DFT results

Compound  Space group  Case  Theory  Electron affinity [eV]
monoclinic HgZnS2 (mercury zinc sulfide)  Cm, No. 8  (010) face, 3.9 Å film  HISS  3.5